Simulation summary

HSE06 with spin-orbit coupling where it matters, at 300 K predicts that PbLa10S16 (space group P-4, tetragonal) (carriers: electrons) has a density-of-states mass of the electrons in HSE06 of 0.77 mₑ.
HSE06 with spin-orbit coupling where it matters, at 300 K gives BeGaNS (space group R3m, rhombohedral) a density-of-states mass of the electrons in HSE06 of 0.40 mₑ.
HSE06 gives BiTeCl (space group P63mc) a density-of-states mass of the electrons in HSE06 of 0.35 mₑ, a complexity factor of the electrons in HSE06 of 1.6, an electron mass in HSE06, in the lightest direction of 0.19 mₑ, an electron mass in HSE06, in the heaviest direction of 0.98 mₑ, a least vertical distance from the electrons' band to the next, near its edge, in HSE06 of 0.11 eV and an assured complexity factor of the electrons in HSE06 of 1.6.
HSE06 with spin-orbit coupling where it matters, at 300 K predicts that ZnSnO2 (space group Pnnm, orthorhombic) (carriers: electrons) has a density-of-states mass of the electrons in HSE06 of 0.60 mₑ.
HSE06 with spin-orbit coupling where it matters, at 300 K gives LaYZnGaGeAsO2 (space group R3m, rhombohedral) a density-of-states mass of the electrons in HSE06 of 1.36 mₑ.
HSE06 with spin-orbit coupling where it matters, at 300 K predicts that ThTeSe2 (space group P21/m, monoclinic) (carriers: both) has a density-of-states mass of the electrons in HSE06 of 1.04 mₑ and a density-of-states mass of the holes in HSE06 of 1.61 mₑ.
HSE06 with spin-orbit coupling where it matters, at 300 K predicts that CeInNSe2 (space group R-3m, rhombohedral) (carriers: electrons) has a density-of-states mass of the electrons in HSE06 of 8.20 mₑ.
HSE06 with spin-orbit coupling where it matters, at 300 K gives AlB4P4N (space group R3m) a density-of-states mass of the electrons in HSE06 of 1.71 mₑ.
HSE06 with spin-orbit coupling where it matters, at 300 K gives cubic perovskite strontium germanate a density-of-states mass of the electrons in HSE06 of 0.20 mₑ.
HSE06 with spin-orbit coupling where it matters, at 300 K predicts that Mg2TiS4 (space group Cmmm) has a density-of-states mass of the electrons in HSE06 of 0.96 mₑ.
HSE06 with spin-orbit coupling where it matters, at 300 K gives Bi12TiO20 (space group I23) (carriers: electrons) a density-of-states mass of the electrons in HSE06 of 1.66 mₑ.
HSE06 with spin-orbit coupling where it matters, at 300 K predicts that PtGeIrAsS2 (space group Pc) (carriers: electrons) has a density-of-states mass of the electrons in HSE06 of 0.80 mₑ.
HSE06 with spin-orbit coupling where it matters, at 300 K predicts that BeSnP2 (space group P-4m2, tetragonal) has a density-of-states mass of the electrons in HSE06 of 0.28 mₑ.
HSE06 predicts that InGa3O4(OH)4 (space group Pm, monoclinic) has a density-of-states mass of the electrons in HSE06 of 0.31 mₑ, a complexity factor of the electrons in HSE06 of 1, an electron mass in HSE06, in the lightest direction of 0.30 mₑ, an electron mass in HSE06, in the heaviest direction of 0.35 mₑ, a least vertical distance from the electrons' band to the next, near its edge, in HSE06 of 2.28 eV and an assured complexity factor of the electrons in HSE06 of 1.
HSE06 with spin-orbit coupling where it matters, at 300 K predicts that ScAlCO (space group P3m1, trigonal) has a density-of-states mass of the electrons in HSE06 of 2.11 mₑ.
HSE06 with spin-orbit coupling where it matters, at 300 K predicts that ScInS2 (space group R-3m, rhombohedral) has a density-of-states mass of the electrons in HSE06 of 1.50 mₑ.
HSE06 predicts that TlInF6 (space group Pmn21, orthorhombic) has a density-of-states mass of the electrons in HSE06 of 0.39 mₑ, a complexity factor of the electrons in HSE06 of 1, an electron mass in HSE06, in the lightest direction of 0.39 mₑ, an electron mass in HSE06, in the heaviest direction of 0.40 mₑ, a least vertical distance from the electrons' band to the next, near its edge, in HSE06 of 2.65 eV and an assured complexity factor of the electrons in HSE06 of 1.
HSE06 with spin-orbit coupling where it matters, at 300 K gives chalcopyrite BeSiAs2 (space group I-42d, tetragonal) a density-of-states mass of the electrons in HSE06 of 0.95 mₑ.
HSE06 with spin-orbit coupling where it matters, at 300 K gives CdZn2BeTe4 (space group P-4m2, tetragonal) (carriers: both) a density-of-states mass of the electrons in HSE06 of 0.14 mₑ and a density-of-states mass of the holes in HSE06 of 0.35 mₑ.
HSE06 with spin-orbit coupling where it matters, at 300 K predicts that LiLuZn2Te4 (space group R3m) has a density-of-states mass of the electrons in HSE06 of 1.56 mₑ.
HSE06 with spin-orbit coupling where it matters, at 300 K predicts that GaSiTe (space group R-3m, rhombohedral) has a density-of-states mass of the electrons in HSE06 of 1.58 mₑ.
HSE06 with spin-orbit coupling where it matters, at 300 K gives GeSe (space group C2/m) (carriers: electrons) a density-of-states mass of the electrons in HSE06 of 0.42 mₑ.
HSE06 with spin-orbit coupling where it matters, at 300 K predicts that ZnSi7P2 (space group I-4m2) has a density-of-states mass of the electrons in HSE06 of 0.51 mₑ.
HSE06 with spin-orbit coupling where it matters, at 300 K predicts that MgAs2Cl2 (space group R-3m, rhombohedral) has a density-of-states mass of the electrons in HSE06 of 2.62 mₑ.